Calculated properties

Task: estimate the B3LYP-D4/C-PCM with no outer waters result for aqueous [Cu(H3SiO4)2(H2O)4] (octahedral, doublet, ligand bound by 2 O, protonated at O ×6; ligand, in any protonation state: silicate).
Answer: distance from Cu to the nearest O donor atom of the ligand 1.920 Å, longest bond length from Cu to the ligand's O 1.926 Å, r_min(Cu–O_water) 2.096 Å and longest Cu–O(aqua) distance 2.568 Å